Computed values

In2MgSb (Cm, #8), (010) surface, 4.1 Å thick layer | GGA-PBEsol | near-Fermi-level density of states (DOS, window half-width ≈ 0.2 eV) 0.506 states/eV per atom
AlB2-type VB2 | DFT-LDA | near-Fermi-level density of states (DOS, window half-width ≈ 0.2 eV) 0.415 states/eV per atom | mean magnitude of the group velocity on the Fermi surface 4.849 10⁵ m/s
MoP (P63/mmc, #194), (10-10) surface, 14.0 Å thick layer | r2SCAN meta-GGA | near-Fermi-level density of states (DOS, window half-width ≈ 0.2 eV) 0.468 states/eV per atom
PtHfSi2 (Pmn21, #31), (010) surface, 22.8 Å thick layer | r2SCAN meta-GGA | near-Fermi-level density of states (DOS, window half-width ≈ 0.2 eV) 0.304 states/eV per atom
MnNi3, (111) film, about 8 Å thick, with Co for the outermost Ni | WC | near-Fermi-level density of states (DOS, window half-width ≈ 0.2 eV) 1.224 states/eV per atom | spin polarisation near the Fermi level -28.61 % | largest atomic spin magnetic moment 3.389 Bohr magnetons
C54-TiSi2 | WC | near-Fermi-level density of states (DOS, window half-width ≈ 0.2 eV) 0.368 states/eV per atom
Co2Fe (P-6m2, #187), (11-20) surface, 3.7 Å thick layer | GGA-PBEsol | near-Fermi-level density of states (DOS, window half-width ≈ 0.2 eV) 1.084 states/eV per atom | spin polarisation near the Fermi level -59.66 % | largest atomic spin magnetic moment 2.868 Bohr magnetons
β-MoB (Cmcm, #63), (001) surface, 9.2 Å thick layer | WC | near-Fermi-level density of states (DOS, window half-width ≈ 0.2 eV) 0.657 states/eV per atom
SnSrP, (100) surface slab, with a thickness of about 9 Å, orientation given in the ordered crystal's own axes | r2SCAN meta-GGA | near-Fermi-level density of states (DOS, window half-width ≈ 0.2 eV) 0.328 states/eV per atom
HgGeSb2 (R3m, #160) | GGA-PBE | near-Fermi-level density of states (DOS, window half-width ≈ 0.2 eV) 0.320 states/eV per atom | mean magnitude of the group velocity on the Fermi surface 4.930 10⁵ m/s
In2Ni3Sb2 (C2/m, #12) | GGA-PBE | near-Fermi-level density of states (DOS, window half-width ≈ 0.2 eV) 0.491 states/eV per atom
WTaSi4 (C2/m, #12), (100) surface, 16.0 Å thick layer | GGA-PBE | near-Fermi-level density of states (DOS, window half-width ≈ 0.2 eV) 0.418 states/eV per atom
NiH (Fm-3m, #225), (110) surface, 15.8 Å thick layer | GGA-PBE (remark: doubtful) | near-Fermi-level density of states (DOS, window half-width ≈ 0.2 eV) 0.511 states/eV per atom
D019 Ti3In (P63/mmc), (0001) surface, 7.1 Å film | GGA-PBE | near-Fermi-level density of states (DOS, window half-width ≈ 0.2 eV) 2.215 states/eV per atom
Pt3Au2Cu, (100) film, about 9 Å thick (on the ordered crystal's own axes), with Ag for the outermost Au | GGA-PBE (remark: doubtful) | near-Fermi-level density of states (DOS, window half-width ≈ 0.2 eV) 0.635 states/eV per atom
HfZr5N6 (C2/m), (100) surface, 6.9 Å film | r2SCAN meta-GGA (remark: doubtful: the k-mesh, or the interpolation on it, may be too coarse) | near-Fermi-level density of states (DOS, window half-width ≈ 0.2 eV) 0.306 states/eV per atom
SnPbSe3 (R3m, #160), nanosheet, number of layers: 1 | rev-vdW-DF2 | near-Fermi-level density of states (DOS, window half-width ≈ 0.2 eV) 0.370 states/eV per atom
B2 PtAl, (110) surface, 10.8 Å thick layer | GGA-PBEsol | near-Fermi-level density of states (DOS, window half-width ≈ 0.2 eV) 0.363 states/eV per atom
TaHf2C3 (P-3m1, #164) | r2SCAN meta-GGA | near-Fermi-level density of states (DOS, window half-width ≈ 0.2 eV) 0.208 states/eV per atom
AlWN2 (P3m1, #156), (11-20) surface, 9.0 Å thick layer | vdW-DF-C09 | near-Fermi-level density of states (DOS, window half-width ≈ 0.2 eV) 0.270 states/eV per atom
NiPdGeSi, (100) surface slab, ca. 8 Å thick, in the ordered crystal's own setting, outermost Ge sites occupied by Zr | GGA-PBEsol | near-Fermi-level density of states (DOS, window half-width ≈ 0.2 eV) 0.311 states/eV per atom
HfSTe (P3m1, #156), nanosheet, 2 ML | PBE+D3(BJ) | near-Fermi-level density of states (DOS, window half-width ≈ 0.2 eV) 0.226 states/eV per atom
MoAl5 (P6322), (10-10) surface, 4.3 Å film | GGA-PBEsol | near-Fermi-level density of states (DOS, window half-width ≈ 0.2 eV) 0.686 states/eV per atom
NiAs, (11-20) surface slab, around 7 angstroms thick, outermost nickel swapped out for manganese | revPBE | near-Fermi-level density of states (DOS, window half-width ≈ 0.2 eV) 0.727 states/eV per atom | spin polarisation near the Fermi level -16.38 % | largest atomic spin magnetic moment 2.572 Bohr magnetons
MoTi, (010) surface slab, t_film ≈ 12 Å, surface ∥ parent {110}_cubic, outermost Ti → Ta | r2SCAN meta-GGA | near-Fermi-level density of states (DOS, window half-width ≈ 0.2 eV) 1.054 states/eV per atom
Hf3Sb (P63/mmc, #194), (0001) surface, 5.1 Å thick layer | GGA-PBEsol | near-Fermi-level density of states (DOS, window half-width ≈ 0.2 eV) 1.132 states/eV per atom
Cu3Ni2 (C2/m, #12), (100) surface, 7.2 Å thick layer | GGA-PBEsol (remark: doubtful) | near-Fermi-level density of states (DOS, window half-width ≈ 0.2 eV) 1.043 states/eV per atom
AgTi2 (I4/mmm, #139), (101) surface, 11.4 Å thick layer | WC | near-Fermi-level density of states (DOS, window half-width ≈ 0.2 eV) 1.105 states/eV per atom
Sn2CuAu (Imm2, #44), (010) surface, 16.0 Å thick layer | r2SCAN meta-GGA | near-Fermi-level density of states (DOS, window half-width ≈ 0.2 eV) 0.428 states/eV per atom
NbWO4 (I-4m2), (100) surface, 6.0 Å film | RPBE | near-Fermi-level density of states (DOS, window half-width ≈ 0.2 eV) 0.458 states/eV per atom
In2Sr, (10-10) surface slab, around 9 angstroms thick, outermost indium swapped out for mercury | GGA-PBE (remark: doubtful) | near-Fermi-level density of states (DOS, window half-width ≈ 0.2 eV) 0.719 states/eV per atom
ordered W0.75Mo0.25Si2 (Cmmm, #65), (010) surface, 3.9 Å thick layer | r2SCAN meta-GGA | near-Fermi-level density of states (DOS, window half-width ≈ 0.2 eV) 0.977 states/eV per atom